DFT results

compound & symmetry & method & result \\
\hline
monoclinic Ca2PtSn3 & Cm & r²SCAN & imaginary dielectric function ε2 (interband only) at 0.5 eV 35; imaginary dielectric function ε2 (interband only) at 0.75 eV 38; imaginary dielectric function ε2 (interband only) at 1 eV 32; imaginary dielectric function ε2 (interband only) at 1.25 eV 27; imaginary dielectric function ε2 (interband only) at 1.5 eV 23; imaginary dielectric function ε2 (interband only) at 2 eV 23 \\
monoclinic Au5AlSn2 & C2/m & r²SCAN & imaginary dielectric function ε2 (interband only) at 3 eV 8.4; imaginary dielectric function ε2 (interband only) at 5 eV 4.4 \\
Ba3Sc2O7 & I4/mmm & r²SCAN & imaginary dielectric function ε2 (interband only) at 3 eV 0.03; imaginary dielectric function ε2 (interband only) at 5 eV 0.10 \\
tetragonal Ag12Au3Ga & P4/mmm & r²SCAN & imaginary dielectric function ε2 (interband only) at 3 eV 2.3; imaginary dielectric function ε2 (interband only) at 5 eV 4.3 \\
hexagonal Ta2FeGa3 & P63/mmc & r²SCAN & imaginary dielectric function ε2 (interband only) at 3 eV 17; imaginary dielectric function ε2 (interband only) at 5 eV 11 \\
monoclinic Ti2GaAl6 & C2/m & r²SCAN & imaginary dielectric function ε2 (interband only) at 0.5 eV 52; imaginary dielectric function ε2 (interband only) at 0.75 eV 49; imaginary dielectric function ε2 (interband only) at 1 eV 50; imaginary dielectric function ε2 (interband only) at 1.25 eV 46; imaginary dielectric function ε2 (interband only) at 1.5 eV 36; imaginary dielectric function ε2 (interband only) at 2 eV 32 \\
WC-type HfS & P-6m2 & r²SCAN & imaginary dielectric function ε2 (interband only) at 3 eV 15; imaginary dielectric function ε2 (interband only) at 5 eV 5.7 \\
tetragonal CaPtAl2Si & I4mm & r²SCAN & imaginary dielectric function ε2 (interband only) at 3 eV 16; imaginary dielectric function ε2 (interband only) at 5 eV 7.6 \\
CaScPt & P4/nmm & r²SCAN & imaginary dielectric function ε2 (interband only) at 3 eV 5.1; imaginary dielectric function ε2 (interband only) at 5 eV 9.8 \\
Ba2Ag3InSn4 & P-4m2 & r²SCAN & imaginary dielectric function ε2 (interband only) at 0.5 eV 46; imaginary dielectric function ε2 (interband only) at 0.75 eV 22; imaginary dielectric function ε2 (interband only) at 1 eV 15; imaginary dielectric function ε2 (interband only) at 1.25 eV 11; imaginary dielectric function ε2 (interband only) at 1.5 eV 14; imaginary dielectric function ε2 (interband only) at 2 eV 17 \\
tetragonal SrNiIn6 & P4/mmm & r²SCAN & imaginary dielectric function ε2 (interband only) at 0.5 eV 66; imaginary dielectric function ε2 (interband only) at 0.75 eV 37; imaginary dielectric function ε2 (interband only) at 1 eV 26; imaginary dielectric function ε2 (interband only) at 1.25 eV 23; imaginary dielectric function ε2 (interband only) at 1.5 eV 23; imaginary dielectric function ε2 (interband only) at 2 eV 28 \\
K3AgSe4 & Immm & r2SCAN+rVV10 & imaginary dielectric function ε2 (interband only) at 3 eV 3.2; imaginary dielectric function ε2 (interband only) at 5 eV 3.1 \\
rhombohedral Ca3Ta3WN8 & R-3m & r²SCAN & imaginary dielectric function ε2 (interband only) at 3 eV 7.2; imaginary dielectric function ε2 (interband only) at 5 eV 4.0 \\
ZrNbZn4 & F-43m & r²SCAN & imaginary dielectric function ε2 (interband only) at 0.5 eV 67; imaginary dielectric function ε2 (interband only) at 0.75 eV 45; imaginary dielectric function ε2 (interband only) at 1 eV 43; imaginary dielectric function ε2 (interband only) at 1.25 eV 30; imaginary dielectric function ε2 (interband only) at 1.5 eV 29; imaginary dielectric function ε2 (interband only) at 2 eV 19 \\
hexagonal ErZnGa & P63/mmc & r²SCAN & imaginary dielectric function ε2 (interband only) at 0.5 eV 134; imaginary dielectric function ε2 (interband only) at 0.75 eV 36; imaginary dielectric function ε2 (interband only) at 1 eV 17; imaginary dielectric function ε2 (interband only) at 1.25 eV 20; imaginary dielectric function ε2 (interband only) at 1.5 eV 23; imaginary dielectric function ε2 (interband only) at 2 eV 13 \\
rhombohedral PaHBr2 & R3m & r2SCAN+rVV10 & imaginary dielectric function ε2 (interband only) at 3 eV 0.59; imaginary dielectric function ε2 (interband only) at 5 eV 1.7 \\
La2Rh4Ge3Si & P-4m2 & r²SCAN & imaginary dielectric function ε2 (interband only) at 3 eV 11; imaginary dielectric function ε2 (interband only) at 5 eV 8.4 \\
tetragonal SrCuAl3 & I4mm & r²SCAN & imaginary dielectric function ε2 (interband only) at 0.5 eV 27; imaginary dielectric function ε2 (interband only) at 0.75 eV 29; imaginary dielectric function ε2 (interband only) at 1 eV 22; imaginary dielectric function ε2 (interband only) at 1.25 eV 24; imaginary dielectric function ε2 (interband only) at 1.5 eV 17; imaginary dielectric function ε2 (interband only) at 2 eV 21 \\
MgIrSb & F-43m & r²SCAN & imaginary dielectric function ε2 (interband only) at 0.5 eV 18; imaginary dielectric function ε2 (interband only) at 0.75 eV 21; imaginary dielectric function ε2 (interband only) at 1 eV 22; imaginary dielectric function ε2 (interband only) at 1.25 eV 11; imaginary dielectric function ε2 (interband only) at 1.5 eV 6.0; imaginary dielectric function ε2 (interband only) at 2 eV 8.4 \\
orthorhombic Pd6Cu2Ga & Fmmm & r²SCAN & imaginary dielectric function ε2 (interband only) at 0.5 eV 48; imaginary dielectric function ε2 (interband only) at 0.75 eV 35; imaginary dielectric function ε2 (interband only) at 1 eV 31; imaginary dielectric function ε2 (interband only) at 1.25 eV 28; imaginary dielectric function ε2 (interband only) at 1.5 eV 24; imaginary dielectric function ε2 (interband only) at 2 eV 16 \\
BaAg2Bi2 & I4/mmm & r2SCAN+rVV10 & imaginary dielectric function ε2 (interband only) at 0.5 eV 18; imaginary dielectric function ε2 (interband only) at 0.75 eV 18; imaginary dielectric function ε2 (interband only) at 1 eV 21; imaginary dielectric function ε2 (interband only) at 1.25 eV 22; imaginary dielectric function ε2 (interband only) at 1.5 eV 17; imaginary dielectric function ε2 (interband only) at 2 eV 12 \\
triclinic Cu4Au3Ga4 & P1 & r²SCAN & imaginary dielectric function ε2 (interband only) at 3 eV 11; imaginary dielectric function ε2 (interband only) at 5 eV 5.6 \\
triclinic Ag5Zn2In2 & P-1 & r²SCAN & imaginary dielectric function ε2 (interband only) at 0.5 eV 129; imaginary dielectric function ε2 (interband only) at 0.75 eV 82; imaginary dielectric function ε2 (interband only) at 1 eV 51; imaginary dielectric function ε2 (interband only) at 1.25 eV 37; imaginary dielectric function ε2 (interband only) at 1.5 eV 28; imaginary dielectric function ε2 (interband only) at 2 eV 16 \\
rhombohedral Ca3Pd8In & R3m & r²SCAN & imaginary dielectric function ε2 (interband only) at 0.5 eV 51; imaginary dielectric function ε2 (interband only) at 0.75 eV 64; imaginary dielectric function ε2 (interband only) at 1 eV 55; imaginary dielectric function ε2 (interband only) at 1.25 eV 43; imaginary dielectric function ε2 (interband only) at 1.5 eV 30; imaginary dielectric function ε2 (interband only) at 2 eV 15 \\
orthorhombic SrLaZn4 & Pmmm & r²SCAN & imaginary dielectric function ε2 (interband only) at 3 eV 3.8; imaginary dielectric function ε2 (interband only) at 5 eV 5.9 \\
tetragonal La2RhPd3Si4 & P-4m2 & r²SCAN & imaginary dielectric function ε2 (interband only) at 3 eV 8.4; imaginary dielectric function ε2 (interband only) at 5 eV 7.6 \\
tetragonal Rh3GaAl2 & P4/mmm & r²SCAN & imaginary dielectric function ε2 (interband only) at 3 eV 12; imaginary dielectric function ε2 (interband only) at 5 eV 5.0 \\
hexagonal HoPdZn & P-62m & r²SCAN & imaginary dielectric function ε2 (interband only) at 0.5 eV 113; imaginary dielectric function ε2 (interband only) at 0.75 eV 72; imaginary dielectric function ε2 (interband only) at 1 eV 35; imaginary dielectric function ε2 (interband only) at 1.25 eV 27; imaginary dielectric function ε2 (interband only) at 1.5 eV 18; imaginary dielectric function ε2 (interband only) at 2 eV 11 \\
tetragonal BaMg2AgGe & I4mm & r²SCAN & imaginary dielectric function ε2 (interband only) at 0.5 eV 7.4; imaginary dielectric function ε2 (interband only) at 0.75 eV 20; imaginary dielectric function ε2 (interband only) at 1 eV 12; imaginary dielectric function ε2 (interband only) at 1.25 eV 12; imaginary dielectric function ε2 (interband only) at 1.5 eV 15; imaginary dielectric function ε2 (interband only) at 2 eV 23 \\
hexagonal Hf3NiPd2Al3 & P-62m & r²SCAN & imaginary dielectric function ε2 (interband only) at 0.5 eV 9.7; imaginary dielectric function ε2 (interband only) at 0.75 eV 32; imaginary dielectric function ε2 (interband only) at 1 eV 38; imaginary dielectric function ε2 (interband only) at 1.25 eV 35; imaginary dielectric function ε2 (interband only) at 1.5 eV 30; imaginary dielectric function ε2 (interband only) at 2 eV 26 \\
TiTa3Ru4 & Pmmm & r²SCAN & imaginary dielectric function ε2 (interband only) at 3 eV 30; imaginary dielectric function ε2 (interband only) at 5 eV 16 \\
hexagonal Ti4C3As & P63/mmc & r²SCAN & imaginary dielectric function ε2 (interband only) at 0.5 eV 52; imaginary dielectric function ε2 (interband only) at 0.75 eV 43; imaginary dielectric function ε2 (interband only) at 1 eV 45; imaginary dielectric function ε2 (interband only) at 1.25 eV 29; imaginary dielectric function ε2 (interband only) at 1.5 eV 19; imaginary dielectric function ε2 (interband only) at 2 eV 17 \\